HfZrMoIr(110) surface (space group F$\bar{4}$3m), 6.9 Å thick film
functional: r2SCAN+SOC
density of states within about 0.2 eV of the Fermi level: 1.099 states/eV per atom

RuNi$_{4}$Si$_{10}$ (space group C2/m), Co dopant on a Ni site (Co$_{Ni}$) (site 2 of 2), 1 out of 12
functional: DFT (PBEsol)
substitution energy: -0.5 eV

Cs$_{2}$AgNbS$_{4}$ (space group P$\bar{1}$), Au dopant on an Ag site (Au$_{Ag}$), 1 out of 4
functional: PET-OMat-S (machine-learned potential)
substitution energy: 0.3 eV

Ca$_{2}$SnTe$_{3}$(11$\bar{2}$0) surface (space group P$\bar{3}$m1), 8.9 Å thick film
functional: hybrid DFT (HSE06)
mean distance to the nearest neighbour: 3.017 Å
distance between the film's outermost nuclei: 7.014 Å
shortest distance between two atoms: 2.933 Å

TiMnFePt (space group F-43m)
functional: DFT (PBEsol)
calculated band gap: 0.0 eV

GaCl (space group C2/m), isolated sheet, 2-layer
functional: HSE06+D3
remark: doubtful
electron effective mass: 0.52 m_e

CrMnRu$_{2}$ (space group C2/m)
functional: DFT (LDA)
magnetic moment: 1.1 μB/atom

L10 FeNi(110) surface (space group P4/mmm), 10.5 Å thick film
functional: DFT (LDA)
density of states within about 0.2 eV of the Fermi level: 0.945 states/eV per atom
largest spin moment on one atom: 2.871 μB